Q: What does HSE06 give for tetragonal Nb2Mo2V3CrC4 in I4mm, tetragonal?
A: The density of electronic states g(E) within roughly 0.4 eV on either side of the Fermi level is 0.398 states/eV per atom and the energy relative to the composition-weighted average of NbMoCr2C2 and NbMoV2C2 in their P4mm forms is -19.29 meV/atom.

Q: What does MS-PBEl give for orthorhombic CuAl in Pmmm, orthorhombic (constrained to the PtAl lattice)?
A: The density of electronic states g(E) within roughly 0.2 eV on either side of the Fermi level is 0.361 states/eV per atom.

Task: estimate the HSE06 result for trigonal Fr6Te2SeS in P3, trigonal.
Answer: calculated smallest direct gap 2.360 eV

Task: estimate the PET-OMat-S (machine-learned potential) result for monoclinic Li2CaI4 in C2/m, monoclinic.
Answer: formation enthalpy -1.5 eV per atom

Task: estimate the r²SCAN+SOC result for monoclinic La3Tl3S3Te2Se in Cm, monoclinic.
Answer: average electron effective mass 1.00 m₀

Q: What does rVV10 give for orthorhombic HRhSe2 in Pmn2_1, orthorhombic?
A: The bulk modulus B_0 is 37 GPa.

Q: What does r²SCAN+rVV10 give for rhombohedral AgB in R-3m, rhombohedral?
A: The V/N is 12 Å3/atom.

Task: estimate the BEEF-vdW result for orthorhombic Ti2WAu in Ama2, orthorhombic.
Answer: calculated energy gap 0.0 eV